We ran r2SCAN+U on Tb3NiAlO7 (P63) (remark: 4f moments left out; the magnetic order is undecided) and found that its max. atomic moment is 1.62 μ_B, its spontaneous magnetization is 0.16 T and its energy change from FM to the most stable non-FM ordering is 0.0 meV per magnetic atom.
We ran r2SCAN+U+rVV10 on PbBiMn2AlO8 (C2/m) and found that its max. atomic moment is 2.62 μ_B, its spontaneous magnetization is 0.00 T and its energy change from FM to the most stable non-FM ordering is -2 meV per magnetic atom.
When VP2O7 (C2/c) is calculated with r²SCAN, the max. atomic moment is 0.71 μ_B, the spontaneous magnetization is 0.00 T and the energy change from FM to the most stable non-FM ordering is -1 meV per magnetic atom.
We ran r²SCAN on NiCr3Ru4(BO3)8 (R-3) (remark: the magnetic order is undecided) and found that its max. atomic moment is 2.44 μ_B, its spontaneous magnetization is 0.20 T, its abs(P(EF)) is 100 % and its energy change from FM to the most stable non-FM ordering is -33.4 meV per magnetic atom.
When Ti47VGe47B (Pm) is calculated with r²SCAN (remark: the magnetic order is undecided), the max. atomic moment is 0.64 μ_B, the spontaneous magnetization is 0.00 T and the abs(P(EF)) is 4 %.
We ran r2SCAN+U+rVV10 on Co9Ti3Si16B2O50 (P1) (remark: the magnetic order is undecided) and found that its max. atomic moment is 2.57 μ_B, its spontaneous magnetization is 0.08 T and its energy change from FM to the most stable non-FM ordering is -8 meV per magnetic atom.
When La3CoSi3I (R3m) is calculated with r²SCAN, the max. atomic moment is 1.33 μ_B, the spontaneous magnetization is 0.00 T, the abs(P(EF)) is 0.00 % and the energy change from FM to the most stable non-FM ordering is -52.6 meV per magnetic atom.
When Sc2Co3Ga (R-3m) is calculated with r²SCAN (remark: the magnetic order is undecided), the max. atomic moment is 1.66 μ_B, the spontaneous magnetization is 0.50 T, the abs(P(EF)) is 29 % and the energy change from FM to the most stable non-FM ordering is 1 meV per magnetic atom.
We ran r²SCAN on Ca7RuO7 (P4/nmm) (remark: the magnetic order is undecided) and found that its max. atomic moment is 0.78 μ_B, its spontaneous magnetization is 0.05 T, its abs(P(EF)) is 15 % and its energy change from FM to the most stable non-FM ordering is 0.0 meV per magnetic atom.
We ran r²SCAN on Tl2Ir2O7 (P3121) and found that its max. atomic moment is 0.36 μ_B, its spontaneous magnetization is 0.13 T, its abs(P(EF)) is 28 % and its energy change from FM to the most stable non-FM ordering is 8 meV per magnetic atom.
We ran r²SCAN on Co4Ge3As (Pm) and found that its max. atomic moment is 0.91 μ_B, its spontaneous magnetization is 0.00 T and its abs(P(EF)) is 0.00 %.
We ran r²SCAN on HfTi14Sn4TcO40 (P-1) and found that its max. atomic moment is 1.69 μ_B, its spontaneous magnetization is 0.00 T and its energy change from FM to the most stable non-FM ordering is -4 meV per magnetic atom.
When tetragonal Fe3B (I-4) is calculated with r²SCAN, the max. atomic moment is 2.65 μ_B, the spontaneous magnetization is 2.15 T, the abs(P(EF)) is 33 % and the energy change from FM to the most stable non-FM ordering is 127 meV per magnetic atom. In experiments on it, the saturation magnetisation is 1.61 T (tetragonal, 298 K).
We ran r2SCAN+U+rVV10 on ZnMo2F12 (R-3) (remark: the magnetic order is undecided) and found that its max. atomic moment is 0.50 μ_B, its spontaneous magnetization is 0.12 T and its energy change from FM to the most stable non-FM ordering is 0.0 meV per magnetic atom.
We ran r²SCAN on CsCo4O8 (P63/mmc) (remark: the magnetic order is undecided) and found that its max. atomic moment is 0.90 μ_B, its spontaneous magnetization is 0.06 T, its abs(P(EF)) is 100 % and its energy change from FM to the most stable non-FM ordering is -13 meV per magnetic atom.
We ran r²SCAN on Cu6PtO8 (C2/m) and found that its max. atomic moment is 0.59 μ_B, its spontaneous magnetization is 0.00 T, its abs(P(EF)) is 89 % and its energy change from FM to the most stable non-FM ordering is -33 meV per magnetic atom.